Formula  System  Theory  Remark  Shortest Ga–O bond length [angstrom]  Longest Ga–O bond length [angstrom]  Distance from surface Ga to the bonded N atom of the adsorbate [angstrom]
amorphous InGaZnO4 with 6.9 OH groups/nm²  surface Ga atom (bonded to 3 O, and to N of the adsorbate; 1.0 Å below the adsorbate-free surface's top heavy atom) beside reacted Zr(NEtMe)4 (turned into C12H33N4Zr (with H from the slab, on Ga and O)), surface coverage 0.43 nm⁻²  r2SCAN+rVV10  one small patch, and a learned potential made the glass; the surface is metastable, as it has a lower form; other products may be lower  1.84  1.90  1.95